hybrid DFT (HSE06) gives an O atom (bonded to 3 Si at 1.76 to 1.79 Å; 4.5 Å from the defect's centre; 5.4 Å into the amorphous SiO2 from the interface at the Si face (0001) of 4H-SiC) at an O vacancy (charge +2; 2.3 Å into the amorphous SiO2 from the interface at the C face (000-1) of 4H-SiC) in a stack of nitrided SiO2 film on the polar 4H-SiC surfaces (remark: one small model of the interface) an oxygen partial atomic charge (IAO scheme, ground state) of -0.84 e.

hybrid DFT (HSE06) predicts that an O atom (bonded to 1 H at 0.96 Å, 1 Zn at 2.07 Å and 2 Hf at 2.28 to 2.53 Å; bonded to the added H; 0.3 Å into the amorphous In3GaZn2O8 from the interface) at N on O's site with added H (charge +6; 1.2 Å into the amorphous In3GaZn2O8 from the interface) in a stack of a-HfO2/a-In3GaZn2O8 stack (remark: one small model of the interface; includes a wider rearrangement of the stack; atoms move off their sites) has an oxygen partial atomic charge (IAO scheme, ground state) of -0.89 e.

hybrid DFT (HSE06) gives an O atom (bonded to 2 Si at 1.61 to 1.62 Å with an angle of 131°; 2.6 Å from the defect's centre; 5.3 Å into the amorphous SiO2 from the interface) at an O dangling bond (backed by one Si) with F in place of the O (charge 0; 5.8 Å into the amorphous SiO2 from the interface) in a stack of SiO2 on Si0.75Ge0.25(110) pseudomorphic to Si (remark: one small model of the interface) an oxygen partial atomic charge (IAO scheme, ground state) of -0.93 e.

hybrid DFT (HSE06) gives an O atom (bonded to 3 Zr at 2.00 to 2.58 Å; 2.4 Å from the defect's centre; 5.4 Å into the amorphous ZrO2 from the other interface) at interstitial H (charge -1; 5.2 Å into the amorphous ZrO2 from the interface) in a stack of a-ZrO2/a-Al2O3 stack (remark: one small model of the interface; includes a wider rearrangement of the stack) an oxygen partial atomic charge (IAO scheme, ground state) of -0.80 e.

hybrid DFT (HSE06) gives an O atom (bonded to 2 Si at 1.63 to 1.72 Å with an angle of 135°; 2.9 Å from the defect's centre; 0.5 Å into the Si from the interface) at a Si vacancy (charge -2; 2.1 Å into the Si from the interface) in a stack of SiO2/Si(001) under 1.5% biaxial compressive strain (remark: one small model of the interface) an oxygen partial atomic charge (IAO scheme, ground state) of -0.90 e.

hybrid DFT (HSE06) predicts that an O atom (bonded to 2 Si at 1.62 to 1.64 Å with an angle of 149°; 2.0 Å from the defect's centre; at the Si/SiO2 interface at the channel's lower face) at a Si dangling bond (backed by two Si and one O) with added F (charge 0; 0.1 Å into the amorphous SiO2 from the Si/SiO2 interface at the channel's lower face) in a stack of HfO2 on Si(001) with an interfacial SiO2 layer (remark: one small model of the interface) has an oxygen partial atomic charge (IAO scheme, ground state) of -0.90 e.

hybrid DFT (HSE06) predicts that an O atom (bonded to 1 Si at 1.70 Å, 1 Hf at 2.11 Å and 1 Zr at 2.24 Å; 2.4 Å from the defect's centre; 0.4 Å into the orthorhombic Hf0.5Zr0.5O2 from the interface) at an O vacancy with 2 La in place of Zr and Hf beside it (charge 0; 0.8 Å into the orthorhombic Hf0.5Zr0.5O2 from the interface) in a stack of o-Hf0.5Zr0.5O2(100)/a-SiO2 heterostructure (remark: one small model of the interface; the alloy is an ordered stand-in) has an oxygen partial atomic charge (IAO scheme, ground state) of -0.83 e.

hybrid DFT (HSE06) predicts that an O atom (bonded to 1 H at 0.98 Å, 2 In at 2.11 to 2.26 Å and 1 Zn at 2.18 Å; bonded to the added H; 6.2 Å into the amorphous In3GaZn2O8 from the interface) at an O vacancy with added 2 H (charge +4; 6.8 Å into the amorphous In3GaZn2O8 from the interface) in a stack of amorphous Al2O3 on amorphous In3GaZn2O8 (remark: one small model of the interface; includes a wider rearrangement of the stack; an unsure alignment; the passivant doesn't stay bonded at the defect; the defect has rebonded away from its first site) has an oxygen partial atomic charge (IAO scheme, ground state) of -0.81 e.